{"formula": "TiGe", "sg": "F-43m, #216", "xc": "DFT (r2SCAN)", "volume per atom [Å³ per atom]": 24.7}